First-principles data

Task: estimate the r²SCAN with semicore states result for an O atom (bonded to 2 Ga and 1 Zn at 1.85 to 2.13 Å) in InGaZnO$_4$ (amorphous, low density, 5.53 g/cm³) (quenched sample no. 8, free of defects) (remark: such values missed their lab check; a learned potential made the glass).
Answer: quadrupole coupling C_Q of ¹⁷O 4.11 MHz